Calculated properties

formula	symmetry	functional	calculated band gap E<sub>g</sub> [eV]
PdNiP<sub>4</sub>	P2/c, monoclinic	r2SCAN+rVV10	0.27